Computed values

| Compound | Space group | Method | Long-wave birefringence by independent particles | Long-wave refractive index by independent particles |
|---|---|---|---|---|
| hexagonal TiMgRb3Br9 | P6322 | r²SCAN with independent particles and HSE06's gap, at long wavelengths | 0.001 | 1.90 |
| hexagonal FrH | P63/mmc | r²SCAN with independent particles and HSE06's gap, at long wavelengths | 0.010 | 1.66 |